First-principles data

LAK on r2SCAN geometries predicts that a Zn atom (bonded to 4 O; 3.84 Å from the defect) at interstitial H (charge +1; as a hydroxyl; nearest metals Ga at 2.5 Å, Zn at 2.6 Å, Zn at 2.6 Å, Ga at 2.7 Å and In at 2.7 Å) in amorphous InGaZnO_x (In/Ga/Zn molar ratio 1/1/2) (remark: such values missed their lab check; a learned potential made the glass) has a QCC C_Q for Zn-67 of -16.5 MHz.
HSE06 on r2SCAN geometries predicts that a Zn atom (bonded to 4 O; 2.10 Å from the defect) at an O vacancy (charge +2; the missing O was bonded to 1 In, 2 Ga and 1 Zn; nearest metals Ga at 1.9 Å, Ga at 2.0 Å, Zn at 2.1 Å, In at 2.5 Å and Zn at 3.7 Å) in low-density amorphous structure of InGaZnO4 at 5.24 grams per cubic centimetre (remark: such values missed their lab check; a learned potential made the glass; includes a lasting rearrangement of the glass; the sign means little, as η is near 1) has a QCC C_Q for Zn-67 of -27.2 MHz.
HSE06 on r2SCAN geometries predicts that a Zn atom (bonded to 4 O at 2.00 to 2.07 Å) in amorphous In-Ga-Zn oxide (In:Ga:Zn = 1:1:4) (defect-free, quenched sample 1) (remark: such values missed their lab check; a learned potential made the glass) has a QCC C_Q for Zn-67 of 16.5 MHz.
HSE06 on r2SCAN geometries gives a Zn atom (bonded to 4 O; 2.39 Å from the defect) at interstitial H (charge +1; as a hydroxyl; nearest metals Zn at 2.4 Å, In at 2.8 Å, Zn at 2.8 Å, Zn at 2.8 Å and In at 2.9 Å) in amorphous In-Zn oxide (In:Zn = 1:5) (remark: such values missed their lab check; a learned potential made the glass; includes a lasting rearrangement of the glass) a QCC C_Q for Zn-67 of 19.0 MHz.
LAK on r2SCAN geometries gives a Zn atom (bonded to 5 O; to 4 O without the defect; 2.43 Å from the defect) at interstitial H (charge -1; as a hydroxyl; nearest metals Zn at 2.2 Å, Zn at 2.3 Å, Zn at 2.4 Å, Zn at 2.6 Å and In at 2.8 Å) in amorphous In-Zn mixed oxide with a molar In-to-Zn ratio of 1:3 (remark: such values missed their lab check; a learned potential made the glass; it may ionize in a larger cell; metals trap two of the electrons, and in HSE06 such forms are almost never as stable as charge +1) a QCC C_Q for Zn-67 of 15.0 MHz.
HSE06 on r2SCAN geometries gives a Zn atom (bonded to 4 O; 2.76 Å from the defect) at interstitial H (charge -1; as H on metal; nearest metals Zn at 1.6 Å, Zn at 1.7 Å, Ga at 2.3 Å, Zn at 2.8 Å and In at 3.1 Å) in amorphous InGaZnO_x (In/Ga/Zn molar ratio 1/3/6) (remark: such values missed their lab check; a learned potential made the glass; usually not the lowest form at this charge) a QCC C_Q for Zn-67 of 24.6 MHz.
LAK on r2SCAN geometries gives a Zn atom (bonded to 4 O; 3.63 Å from the defect) at an O vacancy holding one H (charge -1; as H on metal; the missing O was bonded to 2 In and 2 Zn; nearest metals Zn at 1.9 Å, Zn at 2.0 Å, In at 2.2 Å, In at 2.4 Å and Zn at 3.3 Å) in amorphous In-Zn mixed oxide with a molar In-to-Zn ratio of 1:2 (remark: such values missed their lab check; a learned potential made the glass; it may ionize in a larger cell; metals trap two of the electrons, and in HSE06 such forms are almost never as stable as charge +1) a QCC C_Q for Zn-67 of 22.0 MHz.
r2SCAN gives a Zn atom (bonded to 5 O; 3.27 Å from the defect) at interstitial H (charge -1; as a hydroxyl; nearest metals Zn at 2.3 Å, Zn at 2.5 Å, In at 2.8 Å, In at 2.8 Å and Zn at 2.9 Å) in amorphous InGaZnO_x (In/Ga/Zn molar ratio 3/1/2) (remark: such values missed their lab check; a learned potential made the glass; it may ionize in a larger cell; metals trap two of the electrons, and in HSE06 such forms are almost never as stable as charge +1) a QCC C_Q for Zn-67 of -27.6 MHz and an asymmetry ηQ of the quadrupole coupling tensor of 0.42.
r2SCAN gives a Zn atom (bonded to 4 O at 1.92 to 2.06 Å) (the higher in coupling of 2 such) in amorphous InGaZnO_x (In/Ga/Zn molar ratio 1/3/2) (defect-free, quenched sample 3) (remark: such values missed their lab check; a learned potential made the glass) a QCC C_Q for Zn-67 of 32.6 MHz and an asymmetry ηQ of the quadrupole coupling tensor of 0.32.
r2SCAN with semicore states predicts that a Zn atom (bonded to 4 O at 1.89 to 2.10 Å) (the higher in coupling of 2 such) in amorphous Ga-Zn mixed oxide with a molar Ga-to-Zn ratio of 1:5 (defect-free, quenched sample 2) (remark: such values missed their lab check; a learned potential made the glass) has a QCC C_Q for Zn-67 of 26.5 MHz.
HSE06 on r2SCAN geometries gives a Zn atom (bonded to 5 O; to 4 O without the defect; 3.16 Å from the defect) at interstitial H (charge +1; as a hydroxyl; nearest metals Zn at 2.3 Å, Zn at 2.4 Å, Ga at 2.5 Å, Zn at 2.5 Å and Zn at 2.6 Å) in amorphous Ga-Zn mixed oxide with a molar Ga-to-Zn ratio of 1:2 (remark: such values missed their lab check; a learned potential made the glass) a QCC C_Q for Zn-67 of 18.5 MHz.
HSE06 on r2SCAN geometries gives a Zn atom (bonded to 4 O at 1.89 to 2.13 Å) in amorphous InGaZnO_x (In/Ga/Zn molar ratio 4/2/3) (defect-free, quenched sample 3) (remark: such values missed their lab check; a learned potential made the glass) a QCC C_Q for Zn-67 of 32.0 MHz.
r2SCAN gives a Zn atom (bonded to 4 O; 2.32 Å from the defect) at interstitial H (charge +1; as a hydroxyl; nearest metals Zn at 2.3 Å, Zn at 2.5 Å, In at 2.7 Å, Ga at 2.9 Å and Ga at 3.0 Å) in amorphous InGaZnO_x (In/Ga/Zn molar ratio 2/2/1) (remark: such values missed their lab check; a learned potential made the glass; includes a lasting rearrangement of the glass) a QCC C_Q for Zn-67 of -20.2 MHz and an asymmetry ηQ of the quadrupole coupling tensor of 0.33.
r2SCAN predicts that a Zn atom (bonded to 4 O; 3.16 Å from the defect) at interstitial H (charge -1; as H on metal; nearest metals Zn at 1.7 Å, Zn at 1.8 Å, Zn at 2.7 Å, Zn at 3.1 Å and Zn at 3.2 Å) in amorphous InGaZnO_x (In/Ga/Zn molar ratio 5/1/6) (remark: such values missed their lab check; a learned potential made the glass; usually not the lowest form at this charge) has a QCC C_Q for Zn-67 of 23.9 MHz and an asymmetry ηQ of the quadrupole coupling tensor of 0.25.
r2SCAN predicts that a Zn atom (bonded to 4 O; 3.65 Å from the defect) at interstitial H (charge -1; as H on metal; nearest metals Ga at 1.6 Å, Zn at 2.4 Å, Ga at 3.0 Å, Ga at 3.2 Å and Zn at 3.3 Å) in amorphous Ga-Zn mixed oxide with a molar Ga-to-Zn ratio of 1:1 (remark: such values missed their lab check; a learned potential made the glass; usually not the lowest form at this charge) has a QCC C_Q for Zn-67 of 20.9 MHz and an asymmetry ηQ of the quadrupole coupling tensor of 0.55.
HSE06 on r2SCAN geometries predicts that a Zn atom (bonded to 4 O; 3.17 Å from the defect) at an O vacancy holding one H (charge +1; as H on metal; the missing O was bonded to 3 Ga; nearest metals Ga at 1.7 Å, Ga at 1.8 Å, Ga at 2.2 Å, Ga at 3.5 Å and Ga at 3.5 Å) in amorphous Ga-Zn mixed oxide with a molar Ga-to-Zn ratio of 5:1 (remark: such values missed their lab check; a learned potential made the glass) has a QCC C_Q for Zn-67 of 44.2 MHz.